Computed values

HSE predicts that ZnGe3As2 in I-4m2 has a calculated VBM–CBM gap of 0.00 eV.